Simulation summary

Crystal, Space group, Case, Functional, Result
(100)-oriented SnGe surface, Pmna, "8.6 Å film, hydrogen-capped", DFT (r2SCAN), calculated minimum direct energy gap 1.019 eV
TaNbN2, P-6, -, revTPSS, DOS near EF (about ±0.4 eV) 0.133 states/eV per atom